Simulation summary

According to r²SCAN, NaHS (P3112) has a shear modulus μ of 6.4 GPa. According to r2SCAN+rVV10, TlBi2O4Br (P4/mmm) has a shear modulus μ of 27 GPa and an E-modulus of 73 GPa. According to r²SCAN, RaSi7P10 (P1) (no spin) has a shear modulus μ of 42.2 GPa and an E-modulus of 103 GPa. At the PBE level, InAlO3 (Pnma) shows a shear modulus μ of 102 GPa and an E-modulus of 259 GPa. According to r²SCAN, clinopyroxene MgGeO3 has a shear modulus μ of 74 GPa and an E-modulus of 186 GPa. At the r²SCAN level, eta-TiNi3 (P63/mmc) shows a shear modulus μ of 107 GPa and an E-modulus of 276 GPa. At the r2SCAN+rVV10 level, RbNa3Pt2C4 (Pm) shows a shear modulus μ of 22 GPa and an E-modulus of 57 GPa. According to PBE, CsCl-type GdAu has a shear modulus μ of 29.1 GPa and an E-modulus of 78 GPa.